Crystal; Symmetry; System; Method; Remark; Barrier for electrons from InP by HSE06 at the most stable face [eV]; Barrier for holes from InP by HSE06 at the most stable face [eV]; Limiting barrier from InP by HSE06 [eV]
NaNbO3; R3c; (11-20) surface, against: InP; band alignment (HSE06, as a correction to r2SCAN+rVV10); a learned potential puts a cut that couldn't be used 0.18 J/m² lower; 0.60; 2.30; 0.60